Simulation summary

rev-vdW-DF2 gives AlH3(N(CH3)3) adsorbed on Mo(110) precovered with 5.3 I per nm² (1.12 nm² cell) (remark: it may split as it lands) a net Bader charge of the adsorbate of 0.08 e, a work-function difference between the surface with and without the adsorbate of -0.83 eV and a largest harmonic frequency of the adsorbed species of 3040 cm⁻¹.
rev-vdW-DF2 gives Ru(dmpd)2 adsorbed on Ru(0001) precovered with 5.0 H per nm² (1.59 nm² cell, dmpd: 2,4-dimethylpentadienyl) (remark: the search may have missed a lower arrangement of the layer) a net Bader charge of the adsorbate of -0.12 e and a work-function difference between the surface with and without the adsorbate of -1.33 eV.